When monoclinic TaMg2N3 (space group C2/c) is calculated with PET-MAD-S 1.6+D3(BJ) (machine-learned potential), the volume is 12.1 Å³/atom.

When In5AlP6 (space group P3m1) is calculated with r2SCAN+SOC, the volume is 24.8 Å³/atom.

When hexagonal In2LiPtTi2 (space group P-6m2) is calculated with r2SCAN meta-GGA, the resistivity times mean free path, ρλ (along c) is 6.176 10⁻¹⁶ Ω m².

We ran r2SCAN+rVV10 on NaRbTe (space group F-43m) and found that its volume is 42.3 Å³/atom.

When Mo2GaC MAX phase (space group P63/mmc) (-1% biaxial strain in the (0001) plane) is calculated with HSE06 hybrid DFT (remark: without LO-TO splitting), the highest zone-center phonon frequency is 664 cm-1.

When cubic YK2O6I (space group Fm-3m) ((001) biaxial strain, ε = +3%) is calculated with r2SCAN meta-GGA, the volume is 14.6 Å³/atom.

When tetragonal CdMgS2 (space group P-4m2) ((001) biaxial strain, ε = -3.6%) is calculated with mBEEF, the volume is 23.5 Å³/atom.

When cadmoselite (cadmium(II) selenide) ((10-10) biaxial strain, ε = +1%) is calculated with r2SCAN meta-GGA, the lowest optical phonon at the zone centre (negative if imaginary) is 34.62 cm⁻¹, the mean lattice thermal conductivity at 300 K is 8.028 W/(m K), the lattice thermal conductivity across the c axis at 300 K is 7.863 W/(m K), the lattice thermal conductivity along the c axis at 300 K is 8.358 W/(m K) and the mean lattice thermal conductivity at 300 K with a single isotope of each element is 8.202 W/(m K). Measurements on CdSe (hexagonal, P63mc) find a thermal conductivity of 6.9 W/(m K) (single crystal, along c, undoped). Measurements on unstrained CdSe (P63mc) find a thermal conductivity of 0.063 W/(cm K) (300 K). Measurements on unstrained CdSe (hexagonal, point group 6mm, P63mc) find a thermal conductivity of 6.2 W/(m K) (single crystal, in the basal plane, 293 K).

We ran rVV10 on 3R-tantalum disulphide (under biaxial strain of +2% in the (0001) plane, other dimensions fixed) and found that its lowest optical phonon at the zone centre (negative if imaginary) is 203.8 cm⁻¹.

When orthorhombic Ga3SbNAs3 (space group Pmm2) (at the lattice parameters of Ga3AlNAs3) is calculated with HSE06 hybrid DFT, the calculated band gap is 0.00 eV.

We ran DD-RSH-CAM on monoclinic ScS2 (space group C2/m) (at the lattice parameters of LuS2) and found that its calculated band gap is 2.82 eV.

When Heusler GaCo2Fe (-0.75% axial strain in the [111] direction) is calculated with rSCAN, the net magnetic moment is 1.29 μB/atom. Experiment gives unstrained GaCo2Fe (Fm-3m) a saturation moment per atom of 1.29 μB (at 4.2 or 5 K).

We ran HSE06 hybrid DFT on rhombohedral Al3In4As2Sb5 (space group R3m) and found that its formation energy is -0.27 eV/atom.

When tetragonal Li2NaBrI2 (space group I4/mmm) (1 GPa) is calculated with r2SCAN meta-GGA, the static dielectric constant is 15.4.

When tetragonal ScLaOTe2 (space group P4/nmm) is calculated with MACE-MPA-0 (machine-learned potential), the elastic Debye temperature is 239.5 K.

When monoclinic Ca4Sr2TeSe5 (space group C2) is calculated with GW (G0W0 from PBE), the calculated band gap is 3.31 eV.

We ran PET-OMAD-S (machine-learned potential) on orthorhombic HfSc2N3 (space group Immm) and found that its shear modulus (Hill average) is 176.7 GPa, its Young's modulus (Hill average) is 414.4 GPa, its Poisson's ratio (Hill average) is 0.173, its longitudinal speed of sound in a polycrystal is 7.616 km/s, its transverse speed of sound in a polycrystal is 4.790 km/s and its elastic Debye temperature is 702.5 K.

When AlMo2C MAX phase is calculated with HSE06 hybrid DFT (remark: without LO-TO splitting), the highest zone-center phonon frequency is 684 cm-1.

When orthorhombic GeAsSe (space group Pnna) is calculated with r2SCAN+D3(BJ), the formation energy is -0.20 eV/atom.

We ran r2SCAN meta-GGA on orthorhombic LiBa2O3 (space group Immm) and found that its volume is 17.2 Å³/atom.

We ran BEEF-vdW on HfTi3N4 (space group I4/mmm) and found that its formation energy is -1.65 eV/atom.

When RuB (space group Immm) is calculated with DFT-LDA, the density of states within about 0.2 eV of the Fermi level is 0.289 states/eV per atom, the mean Fermi velocity is 6.491 10⁵ m/s and the energy relative to the P-6m2 structure is 23.71 meV/atom.

We ran HSE06 hybrid DFT on cubic potassium metatantalate (uniaxial [001] strain of +2.4%, laterally clamped) and found that its calculated band gap is 3.47 eV. In the lab, unstrained KTaO3 (perovskite, Pm-3m) shows a band gap of 3.5 eV.

When trigonal HfIn2N3 (space group P-3m1) is calculated with DFT (PBEsol) (remark: doubtful: two programs disagree under PBEsol), the formation energy is -0.38 eV/atom.

When trigonal GaAsSiS (space group P3m1) is calculated with rev-vdW-DF2, the formation energy is -0.37 eV/atom.

When tetragonal InBAl2Sb4 (space group I-4) is calculated with PET-OMat-S (machine-learned potential) (remark: without LO-TO splitting), the highest zone-center phonon frequency is 483 cm-1.

We ran r2SCAN+rVV10 on cubic PtFe4Cr (space group F-43m) and found that its calculated band gap is 0.00 eV.

When cubic AlSrF6 (space group Fm-3m) is calculated with DFT (PBEsol), the Poisson's ratio (Hill average) is 0.357.

When rhombohedral NbSc2NaO6 (space group R3) is calculated with DD-PBE0, the calculated band gap is 5.94 eV.

When hexagonal barium nickel trioxide (BaNiO3) (space group P6_3mc) (+2.4% axial strain in the [1-100] direction) is calculated with DFT (PBEsol) (remark: doubtful), the mean electronic relative permittivity is 6.265 and the long-wavelength refractive index (mean over directions) is 2.503.

We ran r2SCAN meta-GGA on hexagonal AlSr3PO3 (space group P6_3/mmc) and found that its mean electron effective mass is 0.24 m_e.

We ran r2SCAN+rVV10 on tetragonal PtRu2Hf3 (space group P4/mmm) (at the lattice parameters of Hf3Ru2Ni) and found that its density of states within about 0.2 eV of the Fermi level is 0.608 states/eV per atom.